Simulation summary

Ta2CSe(11-20) surface (P-6m2) (slab thickness = 9.5 Å) was studied in PBE, where its ⟨dNN⟩ equals 2.286 Å, its slab thickness between the outermost nuclei equals 8.873 Å and its min. internuclear distance equals 2.037 Å.
A neutral Sc-on-Al antisite in Sc3AlO6 (R3) (40 atoms per supercell) was studied in PBEsol, where its average outward movement of the atoms coordinating the defect site equals 0.120 Å and its maximum host-atom displacement equals 0.149 Å.
As measured, AuAgZn2 (Fm-3m) has a = 6.294 Å (L2_1 Cu2MnAl type, slow cooled to room temperature). Within PBEsol, Heusler AuAgZn2 is found to have a length of lattice vector a of 6.241 Å, a crystallographic density Dx of 11.90 g/cm^3, a ⟨dNN⟩ of 2.703 Å and a min. internuclear distance of 2.703 Å.
ordered HgS0.5Se0.5(11-20) surface (P3m1) (slab thickness = 8.5 Å) was studied in WC, where its CBM depth below vacuum equals 4.69 eV.
A neutral C vacancy (site 3 of 4) in MoSi3C4 (P3m1) (32 atoms per supercell) was studied in PBEsol, where its electronic DOS in a window of about ±0.4 eV centered on the Fermi energy equals 0.273 states/eV per atom.
Within PBE, the (11-20) surface of InAl2P2As (P3m1) (4.0 Å film) (remark: doubtful: it includes the strain energy of another functional's geometry) is found to have a specific surface energy of 0.53 J/m^2.
Within PBEsol, a (111)-oriented slab of AuCu3 (thickness ~11 Å, Pd replacing the outermost Cu atoms) (remark: doubtful) is found to have an electronic DOS in a window of about ±0.2 eV centered on the Fermi energy of 0.435 states/eV per atom.
MoReS4 (Pm) was studied in r2SCAN+rVV10 (remark: doubtful: it includes the strain energy of another functional's geometry), where its formation energy from the elements equals -0.73 eV per atom.